Simulation summary

[PBE0-D3(BJ)//ωB97X-D3(BJ)] polar dissociation of an isolated CH2CN molecule to CH2C⁻ and N⁺ by electron impact, parent molecule: cyanomethyl radical (remark: not checked against measurements): thermodynamic energy threshold E_thr at 0 K = 20.74 eV
[CCSD(T)//ωB97X-D3(BJ)] gas-phase dissociative attachment (e + SiH3(CF3) → CF3⁻ + SiH3) (remark: not checked against measurements): thermodynamic energy threshold E_thr at 0 K = 1.88 eV
[r2SCAN-D4//ωB97X-D3(BJ)] gas-phase ion-pair formation e⁻ + Sb(vinyl)3 → Sb(vinyl)2⁺ + C2H3⁻ + e⁻ (remark: not checked against measurements): thermodynamic energy threshold E_thr at 0 K = 9.21 eV
[ωB97M-V//ωB97X-D3(BJ)] the gas-phase dissociative electron attachment e⁻ + APTES → CH3CH2OSi(CH2CH2CH2)(OCH2CH3)2 + NH2⁻, parent molecule: (3-aminopropyl)triethoxysilane (remark: not checked against measurements): thermodynamic energy threshold E_thr at 0 K = 2.99 eV
[CCSD(T)//ωB97X-D3(BJ)] gas-phase dissociative ionization e⁻ + SiH3(iBu) → SiH2(iBu) + H⁺ + 2 e⁻ (remark: not checked against measurements): thermodynamic energy threshold E_thr at 0 K = 17.52 eV
[r2SCAN-D4//ωB97X-D3(BJ)] the gas-phase dissociative electron attachment e⁻ + SnBr3I → SnBr2I⁻ + Br (remark: not checked against measurements): thermodynamic energy threshold E_thr at 0 K = -1.00 eV
[r2SCAN-D4//ωB97X-D3(BJ)] dissociation of an isolated RuH(PF3)4 molecule into Ru(PF3)4 and H⁻ upon capture of a free electron (remark: not checked against measurements): thermodynamic energy threshold E_thr at 0 K = 2.11 eV
[PBE0-D3(BJ)//ωB97X-D3(BJ)] the gas-phase dissociative ionization e⁻ + RuH(PF3)4 → RuH(PF3)3 + PF3⁺ + 2 e⁻ (remark: not checked against measurements): thermodynamic energy threshold E_thr at 0 K = 13.08 eV
[B2GP-PLYP-D3(BJ)//ωB97X-D3(BJ)] electron-impact ion-pair formation of Cu⁺ and F⁻ from gas-phase CuF (remark: not checked against measurements): thermodynamic energy threshold E_thr at 0 K = 8.60 eV
[r2SCAN-D4//ωB97X-D3(BJ)] I-atom loss on electron ionization of gaseous SbH2I (products: SbH2⁺ + I + 2 e⁻) (remark: not checked against measurements): thermodynamic energy threshold E_thr at 0 K = 10.96 eV
[B2GP-PLYP-D3(BJ)//ωB97X-D3(BJ)] I-atom loss on electron ionization of gaseous SnBr3I (products: SnBr3⁺ + I + 2 e⁻) (remark: not checked against measurements): thermodynamic energy threshold E_thr at 0 K = 10.60 eV
[PBE0-D3(BJ)//ωB97X-D3(BJ)] gas-phase dissociative electron attachment e⁻ + CF3CHFCF3 → i-C3F7⁻ + H, parent molecule: 1,1,1,2,3,3,3-heptafluoropropane (remark: not checked against measurements): thermodynamic energy threshold E_thr at 0 K = 1.79 eV
[PBE0-D3(BJ)//ωB97X-D3(BJ)] the gas-phase dissociative ionization e⁻ + CoBr(CO)2 → Co(CO)2⁺ + Br + 2 e⁻ (remark: not checked against measurements): thermodynamic energy threshold E_thr at 0 K = 10.25 eV
[CCSD(T)//ωB97X-D3(BJ)] O-atom loss on electron ionization of gaseous MoOBr4 (products: MoBr4⁺ + O + 2 e⁻) (remark: not checked against measurements; some of this molecule's thresholds have a large triples correction): thermodynamic energy threshold E_thr at 0 K = 13.11 eV
[r2SCAN-D4//ωB97X-D3(BJ)] dissociative attachment process e + LaCl3(OH2) → Cl + LaCl2(OH2)⁻ in the gas phase (remark: not checked against measurements): thermodynamic energy threshold E_thr at 0 K = 4.49 eV
[B2GP-PLYP-D3(BJ)//ωB97X-D3(BJ)] gas-phase dissociative electron attachment e⁻ + AlMe2(NEtMe) → AlMe2⁻ + NEtMe (remark: not checked against measurements): thermodynamic energy threshold E_thr at 0 K = 3.24 eV